With DFT-r2SCAN, we obtain for Y3CuGe2 in Pnma, no. 62 a closest Cu–Ge contact distance of 2.51 Å, a closest Y–Cu contact distance of 2.82 Å and a closest Y–Ge contact distance of 2.96 Å.

Calculations on Ba3AuO in C2/m with r²SCAN+rVV10 yield a closest Ba–O contact distance of 2.53 Å and a closest Ba–Au contact distance of 3.24 Å.

Calculations on HfNbCu in P4/nmm with DFT-r2SCAN yield a shortest Cu–Cu distance of 2.66 Å, a closest Hf–Cu contact distance of 2.73 Å and a shortest Nb–Nb distance of 2.80 Å.

Calculations on Sr2CaPd2 in Immm, no. 71 with DFT-r2SCAN yield a shortest Pd–Pd distance of 2.78 Å, a closest Ca–Pd contact distance of 2.95 Å and a closest Sr–Pd contact distance of 3.20 Å.

Calculations on La2Ni3RuSi4 in P-4m2, no. 115 with DFT-r2SCAN yield a closest Ni–Si contact distance of 2.36 Å, a closest Ru–Si contact distance of 2.39 Å and a closest La–Ni contact distance of 3.11 Å.

With r²SCAN+rVV10, we obtain for Cs6SI4 in R-3c, no. 167 a closest Cs–S contact distance of 3.27 Å and a closest Cs–I contact distance of 3.82 Å.

With DFT-r2SCAN, we obtain for Li2LaAcF8 in I-4 a closest Li–F contact distance of 1.89 Å, a closest La–F contact distance of 2.40 Å and a closest Ac–F contact distance of 2.48 Å.

With r²SCAN+rVV10, we obtain for K5AgBr6 in C2/m, no. 12 a closest Ag–Br contact distance of 2.96 Å and a closest K–Br contact distance of 3.19 Å.